Simulation summary

| Crystal | System | Method | Remark | Binding-energy shift of the Se 3d photoemission peak from its position in the defect-free material [eV] |
|---|---|---|---|---|
| 2H-tungsten(IV) selenide | O_Se center, 2H polytype, at the measured lattice, charge 0, atom: Se with 3 W at 2.52 to 2.53 Å, 4.2 Å from the defect | PBEsol ΔSCF on r2SCAN geometries | such values missed their lab check, which had only other elements | 0.06 |